[PBEsol on r2SCAN geometries] borosilicate glass with four B for every 15 Si, containing one interstitial Na atom, charge +1, Fermi level at the gap centre, ⟨lowest-energy site⟩ averaged over the simulation cells (remark: not checked against measurements; the glass is a bond-switching model): formation energy in the Na-rich limit (bulk Na reference) = -1.52 eV, solution energy relative to a free sodium atom = -2.68 eV
[HSE06 on r2SCAN geometries] an extra Mo atom in hydrogenated amorphous silicon carbonitride (SiCN:H) with 39% H, charge +2, Fermi level at mid-gap, mean over cells' lowest sites (remark: not checked against measurements; the glass is a bond-switching model; the glass settled further in some cells): solution energy relative to a free molybdenum atom = -0.47 eV
[PBEsol on r2SCAN geometries] Si2Ta [P6222, no. 180], Cu_Ta (remark: not checked against measurements): heat of solution of copper (references: bulk Cu and bulk Ta) = 3.11 eV
[r2SCAN+rVV10] porous methylated silica glass (SiCOH) containing two CH3 groups per three Si (modeled by Si27C18O45H54), one HCl molecule, min.-energy site, 1 cell, d(center–nearest atom) = 2.74 Å in pristine glass, min. contact d(H···O) = 1.79 Å (remark: not checked against measurements; the glass is a bond-switching model): solution energy E_sol (gas-phase reference, negative = bound) = -0.43 eV, vibrational zero-point contribution to the solution energy E_sol = 0.05 eV
[PBEsol on r2SCAN geometries] single Zn interstitial in amorphous SiOₓ, x = 1.5, charge +1, Fermi level at the gap centre, ⟨lowest-energy site⟩ averaged over the simulation cells (remark: not checked against measurements; the glass is a bond-switching model): formation energy in the Zn-rich limit (bulk Zn reference) = 2.93 eV, solution energy relative to a free zinc atom = 1.34 eV
[PBEsol on r2SCAN geometries] Tl atom dissolved interstitially in amorphous SiO2, charge state 0, averaged over the lowest-energy site in each cell (remark: not checked against measurements; a learned potential made the glass): formation energy in the Tl-rich limit (bulk Tl reference) = 2.13 eV, solution energy relative to a free thallium atom = -0.25 eV
[PBEsol on r2SCAN geometries] RuTi [Pm-3m, no. 221], W_Ru (remark: not checked against measurements): heat of solution of tungsten (references: bulk W and bulk Ru) = 1.29 eV
[PBEsol on r2SCAN geometries] Mo atom dissolved interstitially in amorphous Nb2O5, charge +6, Fermi level at the gap centre, ⟨lowest-energy site⟩ averaged over the simulation cells (remark: not checked against measurements; a learned potential made the glass): formation energy in the Mo-rich limit (bulk Mo reference) = -4.58 eV, solution energy relative to a free molybdenum atom = -11.70 eV
[PBEsol on r2SCAN geometries] Y atom dissolved interstitially in amorphous Si3N4, charge +2, Fermi level at the gap centre, ⟨lowest-energy site⟩ averaged over the simulation cells (remark: not checked against measurements; a learned potential made the glass; the guest binds to a flaw of the glass in some cells; charge or spin leaves the guest in some cells; an electronic state is unsure; the glass settled further in some cells): formation energy in the Y-rich limit (bulk Y reference) = -0.77 eV, solution energy relative to a free yttrium atom = -5.38 eV
[RPBE on r2SCAN geometries] TaC [Fm-3m], Li on Ta's site (remark: not checked against measurements; may not be converged with the cell's size): heat of solution of lithium (references: bulk Li and bulk Ta) = 1.37 eV
[PBEsol on r2SCAN geometries] CoSi2 [Fm-3m], Ru on Co's site (remark: not checked against measurements): heat of solution of ruthenium (references: bulk Ru and bulk Co) = 1.01 eV
[HSE06 on r2SCAN geometries] Sb atom dissolved interstitially in amorphous Si2N2O, charge +3, Fermi level at the gap centre, ⟨lowest-energy site⟩ averaged over the simulation cells (remark: not checked against measurements; a learned potential made the glass; the guest binds to a flaw of the glass in some cells): solution energy relative to a free antimony atom = 3.22 eV
[RPBE] Ni [Fm-3m, no. 225], F_i, ferromagnetic, lowest-energy site, F coordinated by 4 Ni, referenced to HF with H2 released (remark: not checked against measurements): E_sol (no ZPE) = 4.36 eV, heat of solution with zero-point correction = 4.33 eV
[RPBE on r2SCAN geometries] C2SiTi3 [P63/mmc, no. 194], Al_C (remark: not checked against measurements): defect formation energy of dissolved Al, carbon chemical potential from diamond, Al from its bulk = 5.38 eV
[r2SCAN meta-GGA] Mo2N [I41/amd], interstitial Ta (remark: not checked against measurements; the host's order may not be its lowest; the perfect host can distort, which makes this less sure; the whole cell distorts, so it may depend on the cell's size; a lower, rearranged form of the interstitial may be missing; it pushes an atom of Mo off its site): Ta defect formation energy (reference: elemental bulk Ta) = 5.46 eV
[PBEsol on rescaled r2SCAN geometries] CW [P-6m2, no. 187], O bound to the C vacancy, O coordinated by 6 W and 8 C, vacancy formation energy included, O referenced to O2 gas and removed C to elemental C (remark: not checked against measurements): E_sol (no ZPE) = -1.92 eV, solution energy E_sol with r²SCAN ZPE = -1.89 eV
[r2SCAN meta-GGA] Al2Cu [I4/mcm, no. 140], Mo_Al (remark: not checked against measurements): heat of solution of molybdenum (references: bulk Mo and bulk Al) = 0.69 eV
[PBEsol on r2SCAN geometries] an extra Ru atom in amorphous Ru70Ta30, relaxed from the largest voids, mean over sites (remark: not checked against measurements; a learned potential made the glass): formation energy in the Ru-rich limit (bulk Ru reference) = 0.08 eV
[PBEsol on r2SCAN geometries] HfN [Fm-3m, no. 225], Ti_i (remark: not checked against measurements): Ti defect formation energy (reference: elemental bulk Ti) = 9.15 eV
[PBEsol on rescaled r2SCAN geometries] Pd2Si [P-62m], F trapped at a vacancy of Pd, the lowest of the inequivalent Pd sites, F next to 1 Si, including the vacancy's formation, F taken from F2 gas, removed Pd referred to the pure element (remark: not checked against measurements): E_sol (no ZPE) = 0.02 eV, solution energy E_sol with r²SCAN ZPE = 0.04 eV
[r2SCAN meta-GGA] Rh [Fm-3m, no. 225], Ag_Rh (remark: not checked against measurements): Ag defect formation energy (reference: elemental bulk Ag) = 1.12 eV
[r2SCAN+rVV10] HfSiO4 (amorphous), one H2 molecule, min.-energy site, 1 cell, d(center–nearest atom) = 2.56 Å in pristine glass, min. contact d(H···O) = 2.45 Å (remark: not checked against measurements; a learned potential made the glass): solution energy E_sol (gas-phase reference, negative = bound) = -0.29 eV, vibrational zero-point contribution to the solution energy E_sol = 0.12 eV
[PBEsol on r2SCAN geometries] Ge atom dissolved interstitially in amorphous Si3N4, charge state 0, averaged over the lowest-energy site in each cell (remark: not checked against measurements; a learned potential made the glass; the guest binds to a flaw of the glass in some cells): formation energy in the Ge-rich limit (bulk Ge reference) = 1.60 eV, solution energy relative to a free germanium atom = -2.55 eV
[r2SCAN+rVV10 on r2SCAN geometries] an extra In atom in amorphous SiO2 of ordinary density, built by bond switching, charge +3, Fermi level at mid-gap, mean over cells' lowest sites (remark: not checked against measurements; the glass is a bond-switching model): formation energy in the In-rich limit (bulk In reference) = 6.89 eV, solution energy relative to a free indium atom = 4.24 eV
[RPBE on rescaled r2SCAN geometries] Mo3Si [Pm-3n, no. 223], F bound to the Mo vacancy, F neighboring 3 Mo and 3 Si, vacancy creation included, reference states: F2(g) for added F, elemental molybdenum for removed Mo (remark: not checked against measurements): E_sol (no ZPE) = 1.22 eV, solution energy E_sol with r²SCAN ZPE = 1.24 eV
[PBEsol on r2SCAN geometries] CTi [Fm-3m, no. 225], Mg_Ti (remark: not checked against measurements): heat of solution of magnesium (references: bulk Mg and bulk Ti) = 4.84 eV
[RPBE on rescaled r2SCAN geometries] Nb [Im-3m, no. 229], H bound to a monovacancy, hydrogen uptake from gaseous H2 at a site bordered by 5 Nb, counting the cost of creating the vacancy (remark: not checked against measurements): E_sol (no ZPE) = 2.08 eV, solution energy E_sol with r²SCAN ZPE = 2.10 eV
[r2SCAN meta-GGA] AlRu [Pm-3m, no. 221], Au_Ru (remark: not checked against measurements): heat of solution of gold (references: bulk Au and bulk Ru) = -0.23 eV
[r2SCAN+rVV10] amorphous SiN:H containing 20 at.% hydrogen (modeled as Si44N62H26), one NH3 molecule, min.-energy site, 1 cell, d(center–nearest atom) = 2 Å in pristine glass, min. contact d(N···H) = 1.86 Å (remark: not checked against measurements; the glass is a bond-switching model; for the intact gas, which may also react with the glass): solution energy E_sol (gas-phase reference, negative = bound) = -0.76 eV, vibrational zero-point contribution to the solution energy E_sol = 0.08 eV
[PBEsol on r2SCAN geometries] an extra Ca atom in hydrogenated amorphous silicon carbide (SiC:H) with 42% H, charge +2, Fermi level at mid-gap, mean over cells' lowest sites (remark: not checked against measurements; the glass is a bond-switching model): formation energy in the Ca-rich limit (bulk Ca reference) = 0.79 eV, solution energy relative to a free calcium atom = -1.32 eV
[r2SCAN+rVV10 on rescaled r2SCAN geometries] Si3Ti5 [P63/mcm, no. 193], O bound to the Ti vacancy, the lowest of the inequivalent Ti sites, O next to 5 Ti, including the vacancy's formation, O taken from H2O with release of H2, removed Ti referred to the pure element (remark: not checked against measurements; a site further from the vacancy may bind it more): E_sol (no ZPE) = 0.22 eV, solution energy E_sol with r²SCAN ZPE = -0.01 eV
[RPBE on r2SCAN geometries] Pt atom dissolved interstitially in amorphous WN, initially placed in the largest voids and relaxed, averaged over sites (remark: not checked against measurements; a learned potential made the glass; the glass settled further at some sites): formation energy in the Pt-rich limit (bulk Pt reference) = 0.91 eV